{"compound": "p(2×2) asymmetric-dimer reconstruction of clean Si(100)", "system": "C atom (bonded to 3 H and C; one of 4 alike) of intact adsorbed SiH2(NEt2)2, coverage = 0.42/nm2", "method": "PBEsol ΔSCF on r²SCAN+rVV10 geometries", "remark": "its lab check passed, but had no case like this; partly dissociated, with a bond stretched by over 18%; at best metastable, as a reacted form is lower", "C 1s core-level binding energy (CLBE, from the surface's pre-adsorption vacuum level, aligned to one measured peak) [eV]": 290.02}